Simulation summary

At the DFT (r2SCAN) level, an O atom (bonded to 1 In, 1 Ga and 2 Zn; to 2 In and 2 Zn without the defect; 1.84 Å from the defect) at an O vacancy holding one H (charge +1; as H on metal; the missing O was bonded to 1 In, 1 Ga and 2 Zn; nearest metals Ga at 1.9 Å, In at 2.2 Å, Zn at 2.3 Å, Zn at 2.5 Å and Zn at 3.6 Å) in amorphous InGaZnO4 (cooled at 270 K/ps) (remark: not checked against measurements; a learned potential made the glass; includes a lasting rearrangement of the glass; without the cell's charged background, about 0.2 eV higher per unit of positive charge; with the core hole its sign may differ) shows an O 1s XPS binding energy shift (initial-state approximation) referenced to the mean of all O sites in the defect-free film of 0.63 eV and an initial-state O 1s core-level binding energy shift relative to the same atom in the defect-free structure of 0.40 eV.